Calculations on a surface F atom (bonded to Hf; accepting an H bond from O; 1.6 Å below the adsorbate-free surface's top heavy atom) beside intact adsorbed EtOH on amorphous HfO2 with 6.7 F per nm² (coverage 0.84 per nm²) with r2SCAN ΔSCF on r2SCAN+rVV10 geometries (remark: its lab check passed, but had no case like this; one small patch, and a learned potential made the glass; the surface is metastable, as it has a lower form; a bond of the surface opens) yield a F 1s binding energy (referenced to the vacuum level of the adsorbate-free surface, calibrated to one measured line) of 690.84 eV.
With HSE06 ΔSCF on r2SCAN+rVV10 geometries, we obtain for an F atom (bonded to W; one of 5 alike) of intact adsorbed WF6 on OH- and NH-covered beta-phase Si3N4(0001) (6.0 and 6.0 per nm², respectively) (surface coverage 0.67 nm⁻²) (remark: its lab check passed, but had no case like this; the surface is metastable, as it has a lower form; a bond of the surface opens; less sure, as electrons probably drifted into a level that the hole pulls down) a F 1s binding energy (referenced to the vacuum level of the adsorbate-free surface, calibrated to one measured line) of 690.80 eV.